First-principles data

When a Cl atom (bonded to Si, and to Al of the surface) of intact adsorbed SiMe3Cl on clean α-Al2O3(0001) slab (coverage 0.73 per nm²) is calculated with PBEsol ΔSCF on r²SCAN+rVV10 geometries (remark: not checked against measurements; at best metastable, as a reacted form is lower), the Cl 2p3/2 binding energy shift relative to Cl bonded to Si in gas-phase trimethylchlorosilane is 0.60 eV. When a Cl atom (in BCl2; bonded to B, and to Ru of the surface; one of 2 alike) of reacted BCl3 (split into BCl2 (on Ru) and Cl (on Ru)) on adsorbate-free Ru (0001) facet (coverage 0.99 per nm²) is calculated with PBEsol ΔSCF on r²SCAN+rVV10 geometries (remark: not checked against measurements; other products may be lower), the BE(Cl 2p3/2) + Φ(adsorbate-free surface) − BE(Cl 2p3/2, Cl bonded to B in BCl3 gas) is -2.53 eV. When a Cl atom (bonded to Al; one of 3 alike) of intact adsorbed AlCl3 on (101) surface of α-cristobalite SiO2 with Si-CH3 groups at a coverage of 4.9 nm⁻² (coverage 0.61 per nm²) is calculated with HSE06 ΔSCF on r²SCAN+rVV10 geometries (remark: not checked against measurements), the Cl 2p3/2 core-level shift (CLS) from the line of Cl bound to Al in gas-phase AlCl3 is -2.50 eV. When a Cl atom (bonded to B; one of 3 alike) of intact adsorbed BCl3 on Si(100)-(2×1) slab with one NH2 at the same end of every dimer in a row and one H at the opposite end (coverage 0.85 per nm²) is calculated with HSE06 ΔSCF on r²SCAN+rVV10 geometries (remark: not checked against measurements), the Cl 2p3/2 core-level shift (CLS) from the line of Cl bound to B in gas-phase BCl3 is -3.44 eV.